CuKP$_2$Se$_5$ [P2$_1$/c, monoclinic]
functional: r2SCAN+rVV10
average volume per atom: 25.4 Å3/atom

AuHPt$_2$ [P3m1, trigonal]
functional: r2SCAN
average volume per atom: 13.0 Å3/atom